Simulation summary

| formula | case | method | remark | result |
|---|---|---|---|---|
| bare amorphous HfO2 | reaction MoF6 → MoF5* + F*, 1.19 nm² cell | rev-vdW-DF2//r2SCAN+rVV10 | not checked against measurements; one patch of a glass that a learned potential made | ΔE_rxn (separated reactants → adsorbed products, surface annealed) -3.02 eV |
| hydroxylated monoclinic ZrO2(-111), with 4.5 bridging OH per nm², carrying the product of O-H* + Ru(cymene)(chd) → O-Ru(cymene)(chd·H)* | reaction Ru(cymene)(chd·H)* + H2 → Ru(chd·H)(H2)* + cymene (with the co-reactant's H-H bond parted), 1.33 nm² cell | rev-vdW-DF2//r2SCAN+rVV10 | not checked against measurements; a higher saddle may lie on the way; a lower path may exist; the saddle covers only part of the step | activation barrier from the adsorbed state 0.74 eV; apparent activation energy relative to the separated reactants 0.65 eV |
| bare ruthenium(0001) | TiBr4 adsorbed on a full inhibitor layer of (dimethylamino)trimethylsilane (bound by SiMe3(NMe2) → SiC5H14N* + ½ H2; 1.9 per nm²), less one molecule per cell,, 1.57 nm² slab cell, gas phase at 10 Pa | transition-state theory on rev-vdW-DF2//r2SCAN+rVV10 | not checked against measurements; with estimated vibrations | lg θ_eq for molecular adsorption at 400 °C, with no reactions considered 0.0 |
| Si(100)-(2×1) surface with one NH2 and one H per dimer and all NH2 groups aligned on one side of the row | reaction N-H* + Ru(tmm)(CO)3 → N-Ru(CO)3(tmm·H)* (Ru(tmm)(CO)3 = tricarbonyl(trimethylenemethane)ruthenium), 1.18 nm² periodic slab model | rev-vdW-DF2//r2SCAN+rVV10 | not checked against measurements | E(adsorbed products) − E(separated reactants) 0.09 eV |
| bare W(110) | reaction Hf(NMe2)4 → C8H23HfN4* + H* (by C-H scission; Hf(NMe2)4 = tetrakis(dimethylamido)hafnium) at a full inhibitor layer of pentanenitrile (bound by BuCN → C5H8N* + ½ H2; 2.7 per nm²), less one molecule per cell,, 1.48 nm² cell | r2SCAN+rVV10 | an unconfirmed saddle | interatomic distance between the reacting carbon and hydrogen atoms at the transition state 1.59 angstrom; interatomic distance between the reacting hydrogen and tungsten atoms at the transition state 1.85 angstrom; interatomic distance between the reacting carbon and tungsten atoms at the transition state 2.38 angstrom |
| native oxide of molybdenum, modeled as amorphous MoO3 with 4.1 OH per nm² | (1-ethyl-1,4-cyclohexadiene)(ethylbenzene)ruthenium adsorbed, 1.46 nm² periodic slab model | r2SCAN+rVV10 | one patch of a glass that a learned potential made | d(Ru_ads–O_surf), shortest 2.05 angstrom; maximum relative elongation of the molecule's Ru–C bonds on adsorption 9 %; total Bader charge of the adsorbed molecule 1.71 e |
| (0001) facet of wurtzite-type ZnO bearing 5.6 bridging hydroxyl (OH) groups per square nanometer | reaction O-H* + Ru(dmbd)(CO)3 → O-Ru(CO)3(dmbd·H)* (Ru(dmbd)(CO)3 = tricarbonyl(2,3-dimethylbutadiene)ruthenium), 1.08 nm² periodic slab model | HSE06-D3(BJ)//r2SCAN+rVV10 | r2SCAN+rVV10 missed its lab check on barriers; a lower path may exist; the polar slab has an unscreened field | apparent activation energy relative to the separated reactants 0.89 eV |
| bare TiN(100) | reaction [CH3O3S]* + MoCl5 → Cl* + [CH3O3S]MoCl4* at a full inhibitor layer of methanesulfonic acid (bound by MeSO3H → CH3SO3* + ½ H2; 5.6 per nm²), 1.78 nm² cell, gas at 10 Pa | transition-state theory on optB88-vdW//r2SCAN+rVV10 | not checked against measurements; from a constrained structure, not a true saddle; with estimated vibrations | log10 of the reactive sticking probability at 400 °C -34.2 |
| disordered RuO2 layer on Ru(0001), with 3.8 OH per nm² (a model of ruthenium's native oxide) | reaction O-H* + Ru(EtCp)2 → O-Ru(EtCp)* + EtCpH (Ru(EtCp)2 = bis(ethylcyclopentadienyl)ruthenium), 1.57 nm² cell | optB88-vdW//r2SCAN+rVV10 | r2SCAN+rVV10 missed its lab check on barriers; a lower path may exist; its electronic state is in doubt; one patch of a glass that a learned potential made | activation barrier from the adsorbed state 1.40 eV; apparent activation energy relative to the separated reactants 0.09 eV |
| Mo(110) with a (2×1) array of threefold-coordinated O adatoms at a coverage of 0.5 ML | reaction Hf(NEtMe)4 → C12H31HfN4* + H* (by C-H scission, on the surface's metal atoms; Hf(NEtMe)4 = tetrakis(ethylmethylamido)hafnium), 1.12 nm² slab cell, gas phase at 10 Pa | transition-state theory on rev-vdW-DF2//r2SCAN+rVV10 | this method missed its lab check on sticking probabilities; assumes that the H is carried off; crowded by its periodic images; other bonds change too; with estimated vibrations | log10 of the net turnover frequency in s⁻¹ at 150 °C, neglecting competing reactions 4.1; log10 of the net turnover frequency in s⁻¹ at 250 °C, neglecting competing reactions 4.1; log10 of the net turnover frequency in s⁻¹ at 350 °C, neglecting competing reactions 4.0; log10 of the net turnover frequency in s⁻¹ at 450 °C, neglecting competing reactions 4.0 |
| bare copper(111) | reaction C8H20NSi* → CH2* + C7H18NSi* at a full inhibitor layer of butyl(dimethylamino)dimethylsilane (bound by SiMe2(nBu)(NMe2) → SiC8H20N* + ½ H2; 1.3 per nm²), 1.48 nm² periodic slab model | transition-state theory on r2SCAN+rVV10 | this method missed its lab check on layers' densities and losses; an unconfirmed saddle; faster ways of decomposing weren't searched; other bonds change too; the product can fall back, so it assumes a further step that takes 1 s; the products may lie far above their lowest places; the saddle may be that of another motion; with estimated vibrations | log10 of the net turnover frequency in s⁻¹ at 150 °C, neglecting competing reactions -13.8; log10 of the net turnover frequency in s⁻¹ at 250 °C, neglecting competing reactions -11.2; log10 of the net turnover frequency in s⁻¹ at 350 °C, neglecting competing reactions -9.4; log10 of the net turnover frequency in s⁻¹ at 450 °C, neglecting competing reactions -8.1 |
| bare iridium(111) | bis(cyclopentadienyl)ruthenium adsorbed, 1.02 nm² periodic slab model | RPBE//r2SCAN+rVV10 | not checked against measurements; crowded by its periodic images; the adsorbed molecule has a nearly broken bond | E_ads of the molecule (negative = bound) 0.31 eV |
| methylated amorphous SiO2 with 2.8 × 10¹⁴ Si-CH3/cm² and 1.4 × 10¹⁴ OH/cm² (SiOCH model) | reaction O-H* + Mn(iPr-amd)2 → O-Mn(iPr-amd)* + HiPr-amd (Mn(iPr-amd)2 = bis(N,N'-diisopropylacetamidinato)manganese) at a full inhibitor layer of (dimethylamino)trimethylsilane (bound by SiMe3(NMe2) + H* → SiC3H9* + C2H7N; 0.7 per nm²), 1.45 nm² periodic slab model | r2SCAN+rVV10 | not checked against measurements; from a constrained structure, not a true saddle; one patch of a glass that a learned potential made; the slab may have a lower form | apparent activation energy relative to the separated reactants -0.70 eV; activation barrier from the adsorbed state 0.28 eV |
| pristine cubic TaN(100), distorted | reaction Ru(EtCp)2 → C14H17Ru* + H* (by C-H scission, with the H going to the surface's N; Ru(EtCp)2 = bis(ethylcyclopentadienyl)ruthenium), 1.54 nm² slab cell, gas phase at 10 Pa | transition-state theory on r2SCAN+rVV10 | this method missed its lab check on sticking probabilities; a structure isn't fully relaxed; the ideal slab's distortion is peculiar to this cell; with estimated vibrations | log10 of the prefactor of the reaction from the adsorbed state in s⁻¹ at 250 °C 12.4; log10 k_fwd (k_fwd in s⁻¹, adsorbed reactant) at 250 °C 0.3 |
| amorphous Si3N4 film surface with NH2 and NH site densities of 4.3 and 4.3 nm⁻², respectively | H2O adsorbed on a full inhibitor layer of 1,2,4-triazole (bound by triazole + NH2* → C2H2N3* + NH3; 3.4 per nm²), 1.16 nm² slab cell, gas phase at 10 Pa | transition-state theory on r2SCAN+rVV10 | this method missed its lab check on layers' densities and losses; one patch of a glass that a learned potential made; the slab has a lower form | lg θ_eq for molecular adsorption at 250 °C, with no reactions considered -5.1 |
| amorphous Al2O3 with 7.2 OH/nm² | trimethylindium adsorbed on a full inhibitor layer of (dimethylamino)trimethylsilane (bound by SiMe3(NMe2) + H* → SiC3H9* + C2H7N; 2.7 per nm²), less one molecule per cell,, 1.11 nm² periodic slab model | transition-state theory on optB88-vdW//r2SCAN+rVV10 | not checked against measurements; one patch of a glass that a learned potential made; the slab has a lower form; with estimated vibrations | molecular desorption activation energy from the local Arrhenius slope at 250 °C 1.33 eV; common logarithm of k_des in s⁻¹ for the molecularly adsorbed species leaving intact at 150 °C 4.0; common logarithm of k_des in s⁻¹ for the molecularly adsorbed species leaving intact at 250 °C 7.1; common logarithm of k_des in s⁻¹ for the molecularly adsorbed species leaving intact at 350 °C 9.1 |
| amorphous TiO2 surface with 4.1 OH groups per nm² after bis(tert-butylimido)bis(dimethylamido)molybdenum reacts with O-H* to form O-Mo(NtBu)2(NMe2)* and release dimethylamine | reaction Mo(NtBu)2(NMe2)* + H2 → MoH(NtBu)(NHtBu)(NMe2)* (with further changes of bonds), 1.46 nm² periodic slab model | HSE06-D3(BJ)//r2SCAN+rVV10 | not checked against measurements; one patch of a glass that a learned potential made; other bonds change too; the precursor's own reaction is doubtful | activation barrier from the adsorbed state 0.47 eV; apparent activation energy relative to the separated reactants 0.31 eV; ΔE_rxn (separated reactants → adsorbed products, surface annealed) -1.17 eV |